The (001) surface of HfTiO4 (P21) (10.1 Å film) was studied in DFT (PBEsol), where its surface formation energy equals 2.57 J/m².